* CoGa2Y in Pnma: r²SCAN states at the Fermi level per eV per atom of its element (Y 4d) 0.58, states at the Fermi level per eV per atom of its element (Co 3d) 0.85, states at the Fermi level per eV per atom of its element (Ga 4s) 0.027, states at the Fermi level per eV per atom of its element (Ga 4p) 0.26
* LiNiCo2F8 in Cmmm: r2SCAN+U states at the Fermi level per eV per atom of its element (Ni 3d) 0.071, states at the Fermi level per eV per atom of its element (Co 3d) 2.65, states at the Fermi level per eV per atom of its element (F 2p) 0.11
* AgGaZn4 in C2/c: r²SCAN states at the Fermi level per eV per atom of its element (Ag 4d) 0.046, states at the Fermi level per eV per atom of its element (Zn 3d) 0.006, states at the Fermi level per eV per atom of its element (Ga 4s) 0.079, states at the Fermi level per eV per atom of its element (Ga 4p) 0.34
* GeNb4Te4 in Pbam: r2SCAN+rVV10 states at the Fermi level per eV per atom of its element (Ge 4s) 0.003, states at the Fermi level per eV per atom of its element (Ge 4p) 0.003, states at the Fermi level per eV per atom of its element (Nb 4d) 0.23, states at the Fermi level per eV per atom of its element (Te 5s) 0.003, states at the Fermi level per eV per atom of its element (Te 5p) 0.10
* S2SeZr2 in C2/m: r²SCAN states at the Fermi level per eV per atom of its element (Zr 4d) 0.95, states at the Fermi level per eV per atom of its element (Se 4p) 0.11, states at the Fermi level per eV per atom of its element (S 3p) 0.12
* ordered V2Ga0.5Al0.5 in Cmmm: r²SCAN states at the Fermi level per eV per atom of its element (V 3d) 1.09, states at the Fermi level per eV per atom of its element (Ga 4s) 0.019, states at the Fermi level per eV per atom of its element (Ga 4p) 0.13, states at the Fermi level per eV per atom of its element (Al 3p) 0.14
* Zr7Co2Rh2 in Imm2: r²SCAN states at the Fermi level per eV per atom of its element (Zr 4d) 0.87, states at the Fermi level per eV per atom of its element (Co 3d) 0.50, states at the Fermi level per eV per atom of its element (Rh 4d) 0.32
* CoCrNi14 in Amm2: r²SCAN states at the Fermi level per eV per atom of its element (Cr 3d) 1.52, states at the Fermi level per eV per atom of its element (Co 3d) 1.11, states at the Fermi level per eV per atom of its element (Ni 3d) 1.02
* In2Pd in Fddd: r²SCAN states at the Fermi level per eV per atom of its element (Pd 4d) 0.17, states at the Fermi level per eV per atom of its element (In 5s) 0.082, states at the Fermi level per eV per atom of its element (In 5p) 0.28
* Ti3Mn2RuSi3 in Amm2: r²SCAN states at the Fermi level per eV per atom of its element (Ti 3d) 0.58, states at the Fermi level per eV per atom of its element (Mn 3d) 0.70, states at the Fermi level per eV per atom of its element (Ru 4d) 0.52, states at the Fermi level per eV per atom of its element (Si 3p) 0.11
* CoScTi in P4/nmm: r²SCAN states at the Fermi level per eV per atom of its element (Sc 3d) 1.41, states at the Fermi level per eV per atom of its element (Ti 3d) 1.23, states at the Fermi level per eV per atom of its element (Co 3d) 0.67
* Zr6CoSi2 in P-62m: r²SCAN states at the Fermi level per eV per atom of its element (Zr 4d) 1.25, states at the Fermi level per eV per atom of its element (Co 3d) 1.00, states at the Fermi level per eV per atom of its element (Si 3p) 0.28